Relaxed structures from a DFT study of the aqueous cleavage of the Si-Ge bond of Si(OH)F2-GeH3 (a cluster model of SiGe) by OH⁻; 3 further explicit waters

They can include metastable forms and fragments. Learned potentials proposed many of the starting structures.

The reactants' complex (2 F, 1 Ge, 11 H, 5 O and 1 Si atoms, charge -1, singlet), relaxed in B3LYP-D4 in a continuum of water:
20
pbc="F F F"
O 0.456 0.278 -0.187
Si 1.619 0.773 0.746
F 3.032 0.025 0.403
F 2.019 2.33 0.443
Ge 1.252 0.568 3.087
O -2.288 -1.057 -2.145
O 0.438 -1.783 -1.891
O -0.843 1.546 -2.223
O -2.049 -0.288 0.566
H 0.529 -1.019 -1.257
H 0.021 1.394 3.508
H 2.466 1.055 3.903
H 0.986 -0.908 3.448
H -1.372 -1.409 -2.199
H -2.37 -0.831 -1.191
H 0.981 -1.539 -2.655
H -0.305 1.181 -1.476
H -1.459 0.813 -2.408
H -2.019 -1.048 1.165
H -1.094 -0.081 0.364

The products' complex (2 F, 1 Ge, 11 H, 5 O and 1 Si atoms, charge -1, singlet), relaxed in B3LYP-D4 in a continuum of water:
20
pbc="F F F"
O -1.334 0.732 -0.34
Si -0.594 1.382 1.03
F -1.605 0.432 2.003
F 0.443 2.353 0.023
Ge 1.747 -0.568 -2.146
O 0.486 -2.216 1.427
O 0.744 0.584 1.672
O -1.688 -1.985 -0.379
O -1.207 2.76 1.76
H -0.941 1.036 -1.171
H 2.86 -0.772 -3.191
H 2.371 -0.112 -0.818
H 0.769 0.506 -2.653
H 1.58 0.858 1.266
H -0.816 3.576 1.417
H 0.994 -1.892 -1.94
H 0.624 -1.254 1.566
H -1.621 -0.998 -0.383
H -2.537 -2.174 0.046
H -0.276 -2.246 0.81

An intermediate (2 F, 1 Ge, 11 H, 5 O and 1 Si atoms, charge -1, singlet), relaxed in B3LYP-D4 in a continuum of water:
20
pbc="F F F"
O 1.052 0.939 -1.263
Si -0.124 1.136 -0.069
F -0.973 2.307 -1.058
F 0.71 -0.028 0.905
Ge 0.094 2.819 1.622
O 1.851 -1.634 -2.066
O -1.688 -2.626 -0.156
O 1.029 -2.727 0.428
O -1.464 0.107 -0.11
H -1.635 -1.639 -0.111
H 0.832 4.073 1.087
H -1.29 3.331 2.097
H 0.853 2.383 2.9
H 1.592 -0.718 -1.823
H 1.619 -2.149 -1.264
H -2.264 -2.88 0.58
H 0.074 -2.874 0.236
H 1.036 -1.793 0.717
H -2.204 0.475 -0.614
H 0.899 1.499 -2.039

An intermediate (2 F, 1 Ge, 11 H, 5 O and 1 Si atoms, charge -1, singlet), relaxed in B3LYP-D4 in a continuum of water:
20
pbc="F F F"
O -0.594 1.626 -1.648
Si -1.643 1.596 -0.442
F -2.118 3.109 -0.194
F -3.003 0.852 -0.86
Ge 1.991 1.07 1.595
O 1.227 -0.209 -1.787
O -0.153 -2.474 -1.217
O -1.476 -1.877 1.108
O -1.159 0.903 0.93
H 1.813 -0.027 -1.027
H 2.865 0.454 0.398
H 2.852 2.405 1.717
H 2.76 0.277 2.744
H 0.12 0.906 -1.725
H 0.773 -1.065 -1.566
H 0.403 -3.25 -1.046
H -2.422 -2.082 1.062
H -0.64 -2.313 -0.37
H -0.166 0.994 1.208
H -1.43 -0.895 1.118
